We ran r2SCAN on AlGa₂InO₆ (R3̄) (+1.5% biaxial strain in the (0001) plane, other dimensions held) and found that its mean distance to the nearest neighbour is 1.950 Å, its shortest distance from In to its first shell of neighbours is 2.187 Å and its longest distance from In to its first shell of neighbours is 2.187 Å. When Cl₂K (I4/mmm) (on the lattice of RbCl2) is calculated with HSE06, the mean distance to the nearest neighbour is 2.694 Å and the mean distance from the K site to its 5 nearest neighbours is 3.244 Å. We ran r2SCAN on Cl₂F₂KNi (P4/mmm) (on the lattice of KTiF2Cl2) and found that its mean distance to the nearest neighbour is 2.289 Å and its mean distance from the Ni site to its 4 nearest neighbours is 1.955 Å. When CuMoNiTi₃ (I4/mmm) (+2% biaxial strain in the (110) plane, other dimensions held) is calculated with r2SCAN, the mean distance to the nearest neighbour is 2.661 Å, the shortest distance from Cu to its first shell of neighbours is 2.671 Å and the longest distance from Cu to its first shell of neighbours is 3.195 Å. We ran r2SCAN on ORb₆Te₂ (P3̄m1) (on the lattice of Cs6OTe2) and found that its mean distance to the nearest neighbour is 3.033 Å and its mean distance from the Rb site to its first shell of neighbours is 2.791 Å. We ran HSE06 on Ca₄O₅Pb (I4) (on the lattice of Sr4PbO5) and found that its mean distance to the nearest neighbour is 2.378 Å and its mean distance from the Ca site to its 6 nearest neighbours is 2.569 Å. When Cu₂Ga₂O₃S (Cm) (on the lattice of Cu2In2SO3) is calculated with r2SCAN, the mean distance to the nearest neighbour is 1.913 Å and the mean distance from the Ga site to its first shell of neighbours is 2.144 Å. When YN (P63/mmc) (+3% shear strain between [1-100] and [11-20]) is calculated with r2SCAN, the mean distance to the nearest neighbour is 2.314 Å, the shortest distance from N to its first shell of neighbours is 2.314 Å and the longest distance from N to its first shell of neighbours is 2.452 Å. When B2 FeV (-3% biaxial strain in the (001) plane, other dimensions held) is calculated with r2SCAN (remark: doubtful), the mean distance to the nearest neighbour is 2.495 Å, the shortest distance from V to its first shell of neighbours is 2.495 Å and the longest distance from V to its first shell of neighbours is 2.495 Å. We ran r²SCAN+D3(BJ) on 2H-WS2 (P63/mmc) (+3% uniaxial strain along [11-20], other dimensions held) and found that its mean distance to the nearest neighbour is 2.402 Å, its shortest distance from S to its first shell of neighbours is 2.402 Å and its longest distance from S to its first shell of neighbours is 2.423 Å. When PdPtScY (Amm2) (on the lattice of YScPdCu) is calculated with r2SCAN, the mean distance to the nearest neighbour is 2.801 Å and the mean distance from the Pt site to its 9 nearest neighbours is 2.872 Å. We ran r2SCAN on InGa2P3 (I-4m2) (+2.4% biaxial strain in the (001) plane, other dimensions held) and found that its mean distance to the nearest neighbour is 2.441 Å, its shortest distance from In to its first shell of neighbours is 2.557 Å and its longest distance from In to its first shell of neighbours is 2.557 Å. We ran PBEsol on AgCo₂CuO₄ (P6̄m2) (on the lattice of AgCuFe2O4) and found that its mean distance to the nearest neighbour is 1.915 Å and its mean distance from the Co site to its 6 nearest neighbours is 1.891 Å. We ran r2SCAN on monoclinic Ga₂O₃ (-2.4% uniaxial strain along [100], other dimensions held) and found that its mean distance to the nearest neighbour is 1.855 Å, its shortest distance from Ga to its first shell of neighbours is 1.833 Å and its longest distance from Ga to its first shell of neighbours is 2.066 Å. When BiSBr (P63mc) (on the lattice of BiSeBr) is calculated with r²SCAN+D3(BJ), the mean distance to the nearest neighbour is 2.851 Å and the mean distance from the S site to its 3 nearest neighbours is 2.744 Å. When CdTa2O6 (Imm2) (on the lattice of ZnTa2O6) is calculated with r2SCAN, the mean distance to the nearest neighbour is 1.947 Å and the mean distance from the Cd site to its 5 nearest neighbours is 2.231 Å.